With r2SCAN+rVV10, we obtain for a free-standing (001) film of 6 cation layers cut from polar orthorhombic (Pca21) Hf0.5Zr0.5O2 (polar axis c, Hf and Zr in alternate planes, with 1 HF taken up on each face per 26 Å² cell, faces named by its polarization as cut) (remark: not checked against measurements; the film left that phase as it relaxed, and what it became depends on the search; sensitive to the arrangement of H) an E_vac(P+ face) − E_vac(P− face) of 0.00 eV.

With HSE06 on r2SCAN geometries, we obtain for an In atom (with a share of the trapped electrons; neighbours O at 2.11, 2.15 and 2.17 Å; nearest metal Ga at 2.61 Å; 3.44 Å from the defect) at an O vacancy holding one H (charge -1; as H on metal; the missing O was bonded to 2 Ga and 1 Zn; nearest metals Ga at 1.7 Å, Ga at 1.8 Å, Zn at 3.1 Å, Zn at 3.3 Å and In at 3.4 Å) in amorphous InGaZnO4 with a low mass density of 5.24 g cm⁻³ (remark: such values missed their lab check, which had only other elements; a learned potential made the glass; metals trap two of the electrons, and in HSE06 such forms are almost never as stable as charge +1; the sign means little, as η is near 1) a ¹¹⁵In NMR quadrupolar coupling parameter C_Q of 276 MHz and a quadrupolar asymmetry of 0.88.

With PBE0-D3(BJ)/SMD//B3LYP-D4, we obtain for HF2⁻-mediated Si–O bond scission in aqueous Si(OH)3-OHf(OH)3 (a molecular model of hafnium silicate) (with 3 extra explicit water molecules and 1 M etchant, via an associative route) (remark: this method missed its lab check; the metal has fewer neighbors than in many solids, so may react far more easily than its film; the metal may hold too few waters; forms with a further bridge, which can be much lower, were left out) a Gibbs free energy barrier at 25 °C (largest rise from the reactants or any preceding minimum) of 62.1 kJ mol⁻¹ and a log10 of the reaction rate per bond in 1/s from the Eyring equation at 25 °C with 1 M etchant of 1.9.

Calculations on a C atom (bonded to 3 H and N; one of 2 alike) of intact adsorbed HNMe2 on bare Ru(0001) surface (adsorption density 0.99 nm⁻²) with PBEsol ΔSCF on r2SCAN+rVV10 geometries (remark: its lab check passed, but had no case like this) yield a C 1s BE (vs. E_F, one-point calibration to experiment) of 285.44 eV.